Compound & Case & Theory & Remark & Energy relative to the rutile phase [meV per formula unit] \\
\hline
α-PbO2-type TiO2 with 2 Mg for Ti and 4 Sb for Ti in 12 formula units & lowest arrangement found, stress-free & DFT-PBEsol & the same calculation in r2SCAN+rVV10 missed its lab check; these methods wrongly put other TiO2 phases below rutile; the α-PbO2-type cell's phonons weren't tested & 11.4 \\